DFT results

PBE+D3(BJ) gives an antimony dopant on a tellurium site (next to 3 Mo) in trigonal ordered W$_{0.5}$Mo$_{0.5}$STe (space group #156) (1/8 substitution) an a-axis lattice constant of 3.329 Å, a cell parameter along the c axis of 12.68 Å, a doped-site bond distance d$_{avg}$, averaged over the 3 nearest neighbours of 2.778 Å and a relative change in volume per atom of -0.312 %.
GGA-PBEsol gives a neutral Cd-on-Zn antisite in Cd3ZnS3Se (space group R3m) (32-atom cell) a calculated widest band gap in the vicinity of the Fermi level of 0.984 eV and a calculated ε(lowest unoccupied) − ε(highest occupied) of 0.984 eV.
PET-OMAD-S+D3(BJ) (machine-learned potential) predicts that Cd5HgS3Te3 (space group Pm) has an average volume per atom of 28.2 Å3/atom.
PET-OMat-S (machine-learned potential) predicts that orthorhombic TiVO$_4$ (space group #65) has an average volume per atom of 10.5 Å3/atom.
DFT-LDA predicts that a neutral Co-on-Fe antisite in Sr2FeCoO6 (space group Fm-3m) (40-atom cell) has a DOS within ~0.4 eV of E$_F$ of 0.445 states/eV per atom, a spin polarisation near the Fermi level of -59.41 %, a net spin magnetisation per cell of 22.32 Bohr magnetons and a largest on-site spin moment of 2.442 Bohr magnetons.
rev-vdW-DF2 gives orthorhombic MgSn$_3$O$_4$ (space group #25) a directional harmonic mean hole mass ⟨1/m$_h$*⟩⁻¹ of 0.734 m₀.
DFT-LDA predicts that a sheet of trigonal hafnium(IV) telluride (HfTe$_2$) (space group #164) (5-layer stack) has a cleaving energy of 0.38 J m⁻².
DFT-LDA gives a (010) film of FeNiB2 (about 9 Å thick (on the ordered crystal's own axes), with Co for the outermost Fe) a DOS within ~0.2 eV of E$_F$ of 0.496 states/eV per atom.